DFT results

- Ni(ClO2)2Cl2 (space group C2/m, No. 12): r2SCAN+U largest atomic magnetic moment 1.69 μ_B, μ0M 0.00 T, energy of the lowest non-ferromagnetic order relative to the ferromagnetic state -68 meV per magnetic atom
- Ra3MnS5 (space group P6_3/m, No. 176): r2SCAN+rVV10 largest atomic magnetic moment 4.38 μ_B, μ0M 0.00 T, energy of the lowest non-ferromagnetic order relative to the ferromagnetic state -65 meV per magnetic atom
- Y2MnS4 (space group Cmc2_1, No. 36): r2SCAN+rVV10 largest atomic magnetic moment 4.32 μ_B, μ0M 0.00 T, energy of the lowest non-ferromagnetic order relative to the ferromagnetic state -13 meV per magnetic atom
- La3Re2N7 (space group I4/mmm, No. 139): r2SCAN meta-GGA largest atomic magnetic moment 0.66 μ_B, μ0M 0.12 T, abs((N_↑ − N_↓)/(N_↑ + N_↓)) at EF 10 %, energy of the lowest non-ferromagnetic order relative to the ferromagnetic state 5 meV per magnetic atom
- Hf2Co9Si8 (space group P6/mmm, No. 191): r2SCAN meta-GGA (remark: the magnetic order is undecided) largest atomic magnetic moment 0.08 μ_B, μ0M 0.03 T, abs((N_↑ − N_↓)/(N_↑ + N_↓)) at EF 38 %, energy of the lowest non-ferromagnetic order relative to the ferromagnetic state 0.0 meV per magnetic atom
- RuBrCl7 (space group C2, No. 5): r2SCAN+rVV10 largest atomic magnetic moment 1.18 μ_B, μ0M 0.00 T, energy of the lowest non-ferromagnetic order relative to the ferromagnetic state -1 meV per magnetic atom
- alpha-titanium monoxide: r2SCAN meta-GGA (remark: the magnetic order is undecided) largest atomic magnetic moment 0.23 μ_B, μ0M 0.00 T, abs((N_↑ − N_↓)/(N_↑ + N_↓)) at EF 0.0 %, energy of the lowest non-ferromagnetic order relative to the ferromagnetic state -3 meV per magnetic atom
- orthorhombic MnNiSi: r2SCAN meta-GGA largest atomic magnetic moment 3.15 μ_B, μ0M 0.99 T, abs((N_↑ − N_↓)/(N_↑ + N_↓)) at EF 10 %, energy of the lowest non-ferromagnetic order relative to the ferromagnetic state 55 meV per magnetic atom; vs experiment: saturation moment per atom = 0.773 μB (300 K, at 20 kOe)
- orthorhombic perovskite samarium orthoferrite: r2SCAN meta-GGA (remark: 4f moments left out) largest atomic magnetic moment 3.80 μ_B, μ0M 0.00 T, energy of the lowest non-ferromagnetic order relative to the ferromagnetic state -291 meV per magnetic atom; vs experiment: saturation magnetisation = 0.00842 T (orthoferrite (perovskite), 298 K, weak net moment of canted antiferromagnet)
- GdCdAlTiO6 (space group P-1, No. 2): r2SCAN+U largest atomic magnetic moment 6.88 μ_B, μ0M 0.00 T, energy of the lowest non-ferromagnetic order relative to the ferromagnetic state -1 meV per magnetic atom
- SrEu(SO3)2 (space group Pm, No. 6): r2SCAN meta-GGA (remark: the magnetic order is undecided) largest atomic magnetic moment 6.81 μ_B, μ0M 0.58 T, energy of the lowest non-ferromagnetic order relative to the ferromagnetic state 0.0 meV per magnetic atom
- KPbFe2O3F3 (space group R32): r2SCAN+U largest atomic magnetic moment 3.80 μ_B, μ0M 0.00 T, energy of the lowest non-ferromagnetic order relative to the ferromagnetic state -282 meV per magnetic atom